DFT results

| Formula | Symmetry | Case | Functional | Remark | Result |
|---|---|---|---|---|---|
| baddeleyite-type HfO$_{2}$ | - | Al substituting for Hf adjacent to Cu in an interstitial position | DFT-HSE06 | the host may rearrange around Al_Hf(+1) | binding energy (positive if they attract) (Fermi level at the host's own trapped hole's level) 0.88 eV |
| rock-salt MgO | - | Al substituting for Mg adjacent to Na substituting for Mg | DFT-HSE06 | - | binding energy (positive if they attract) (Al_Mg(+1) + Na_Mg(-1) → Al_Mg–Na_Mg(0)) 0.41 eV |
| monoclinic ZrO2 | P21/c | Sc on Zr's site next to Si on Zr's site | DFT-HSE06 | - | binding energy (positive if they attract) (Sc_Zr(-1) + Si_Zr(+1) → Sc_Zr–Si_Zr(0)) 0.38 eV; binding energy (positive if they attract) (Sc_Zr(-1) + Si_Zr(0) → Sc_Zr–Si_Zr(-1)) 0.26 eV |
| HfSiO$_{4}$ | I4$_{1}$/amd | antisite Si on the Hf sublattice adjacent to a vacancy on the O sublattice | DFT-HSE06 | - | binding energy (positive if they attract) (Si_Hf(0) + v_O(+2) → Si_Hf–v_O(+2)) 1.31 eV; binding energy (positive if they attract) (Si_Hf(0) + v_O(0) → Si_Hf–v_O(0)) 0.43 eV; binding energy (positive if they attract) (Si_Hf(-1) + v_O(0) → Si_Hf–v_O(-1)) 0.78 eV; binding energy (positive if they attract) (Si_Hf(-2) + v_O(0) → Si_Hf–v_O(-2)) 0.99 eV |
| α-quartz SiO$_{2}$ | - | B substituting for Si adjacent to Na in an interstitial position | DFT-HSE06 | - | binding energy (positive if they attract) (Fermi level at the valence band's top) 0.26 eV; binding energy (positive if they attract) (Fermi level at mid-gap) 1.38 eV; binding energy (positive if they attract) (between neutral defects) 6.89 eV |
| 2H-AlN | - | Be substituting for Al adjacent to Be substituting for Al | DFT-HSE06 | the host may rearrange around Be_Al–Be_Al(+1) | binding energy (positive if they attract) (Fermi level at the valence band's top) 1.04 eV |
| beta-Ga$_{2}$O$_{3}$ | C2/m | Si substituting for Ga adjacent to Zr substituting for Ga | PBE0 | - | binding energy (positive if they attract) (Si_Ga(+1) + Zr_Ga(+1) → Si_Ga–Zr_Ga(+2)) -0.22 eV |
| ZrHfO$_{4}$ | Pc | La substituting for Hf adjacent to La substituting for Zr, an ordered alloy | PBE0 | the host may rearrange around La_Hf–La_Zr(+2); the host may rearrange around La_Hf(+1); the host may rearrange around La_Zr(+1) | binding energy (positive if they attract) (La_Hf(+1) + La_Zr(+1) → La_Hf–La_Zr(+2)) 0.83 eV |
| diamond cubic Si | Fd-3m | Sb on Si's site next to interstitial O | DFT-HSE06 | - | binding energy (positive if they attract) (Fermi level at the valence band's top) -0.03 eV; binding energy (positive if they attract) (Fermi level at mid-gap) -0.03 eV; binding energy (positive if they attract) (Fermi level at the conduction band's bottom) -0.03 eV; binding energy (positive if they attract) (between neutral defects) -0.03 eV |
| theta-Al$_{2}$O$_{3}$ | - | Hf substituting for Al adjacent to N substituting for O | PBE0 | - | binding energy (positive if they attract) (Hf_Al(+1) + N_O(+1) → Hf_Al–N_O(+2)) -0.67 eV; binding energy (positive if they attract) (Hf_Al(+1) + N_O(0) → Hf_Al–N_O(+1)) -0.17 eV; binding energy (positive if they attract) (Hf_Al(+1) + N_O(-1) → Hf_Al–N_O(0)) 0.96 eV; binding energy (positive if they attract) (Hf_Al(0) + N_O(-1) → Hf_Al–N_O(-1)) 0.45 eV; binding energy (positive if they attract) (Hf_Al(-1) + N_O(-1) → Hf_Al–N_O(-2)) -0.03 eV |
| bixbyite In$_{2}$O$_{3}$ | - | Al substituting for In adjacent to Zn substituting for In | PBE0 | the host may rearrange around Al_In–Zn_In(+1); the host may rearrange around Zn_In(+1) | binding energy (positive if they attract) (Al_In(0) + Zn_In(+1) → Al_In–Zn_In(+1)) 0.34 eV |